First-principles data

Task: estimate the r2SCAN result for Nd2NiAl4Ge2 (I4/mmm).
Answer: unscreened plasma frequency ωp from the r²SCAN functional 3.77 eV, electrical resistivity of a square nanowire 8 nm wide at room temperature (r2SCAN) 33.4 μΩ·cm, phonon-limited resistivity at 77 K from the Ziman formula (r2SCAN) 3.92 μΩ·cm, Drude mean free time of electrons at room temperature from the r2SCAN functional 12.9 fs, phonon-limited temperature coefficient of resistivity α (300 K) 0.368 % per K and ratio of the largest to the smallest principal resistivity calculated with r2SCAN 4.42

Q: What does r2SCAN give for Sc5PS4 (No. 71)?
A: The ρph(300 K) along the most conductive axis is 25.23 μΩ·cm.

Q: What does derived from displacements and Berry phases for the dielectric response (r²SCAN+U) give for LaBi4Fe5O15 (P1)?
A: The average polar-mode frequency ⟨ω⟩ is 107 cm⁻¹.

Q: What does r2SCAN give for CaMg3Si4O12 (No. 5)?
A: The atomic volume is 10.8 Å³ per atom.

Q: What does r2SCAN give for PmCu3 (No. 194)?
A: The atomic volume is 17.5 Å³ per atom.

Q: What does r²SCAN+rVV10 give for CsNdMnS3 (No. 63)?
A: The formation energy per atom is -1.80 eV per atom.

Q: What does AMSET (on r²SCAN's bands) give for ordered AgIn0.5Ga0.5O2 (No. 12) (wavelength: 355, thickness: 2000, diameter: 80, bias: 5, gap: HSE06, bands: semilocal, hole mobility: 12) (remark: with an input set by hand)?
A: The electron mobility in the photodiode is 246.3 cm2/V·s.

Q: What does r2SCAN give for Cs2Zr(BO3)2 (R-3m)?
A: The bulk modulus K is 46 GPa.

Task: estimate the PBEsol result for Ba3Sb2P (No. 189) (temperature: 300).
Answer: lattice thermal conductivity along the most conductive direction at room temperature from the Boltzmann transport equation with PBEsol 1.63 W/(m K), orientation-averaged κph at room temperature with all elements monoisotopic, from PBEsol Boltzmann transport 1.47 W/(m K), relative contribution of four-phonon processes to the scattering of heat-carrying modes at room temperature, from the Boltzmann transport equation with the PBEsol functional 6.2 %, MFP above which phonons contribute half of κL at room temperature from the Boltzmann transport equation with PBEsol 22.8 nm, κ_lat (a axis, 300 K, PBEsol BTE) 1.38 W/(m K) and lattice thermal conductivity along the b axis at room temperature from the Boltzmann transport equation with PBEsol 1.38 W/(m K)

Task: estimate the G0W0@r²SCAN result for ZnZr4N3 (No. 194).
Answer: inelastic lifetime τ of 2 eV electrons in the G0W0 approximation 6.9 fs, inelastic mean free path (IMFP) of 2 eV electrons from G₀W₀ 3.2 nm, inelastic mean free path (IMFP) of 5 eV electrons from G₀W₀ 0.6 nm, G0W0 hole lifetime at 2 eV 3.7 fs and G0W0 hole inelastic mean free path at 2 eV 1.8 nm

Task: estimate the Boltzmann equation in r²SCAN+U result for CsCrV2O7 (P2/c) (remark: without scattering by spins).
Answer: κ_lat anisotropy ratio (max/min) at room temperature from BTE calculations using r2SCAN with a Hubbard U correction 4.00, minimum over directions of the lattice thermal conductivity κl at room temperature from Boltzmann transport using r2SCAN with a Hubbard U correction 1.37 W/(m K) and average κ_lat (r2SCAN+U, 300 K) 3.66 W/(m K)

Q: What does r²SCAN+rVV10 give for Li2HgBi (F-43m)?
A: The a-axis plasma energy ħω_p is 4.65 eV, the ωp (E ∥ b) is 4.65 eV, the unscreened plasma frequency along c is 4.65 eV and the maximum plasma frequency over all directions is 4.65 eV.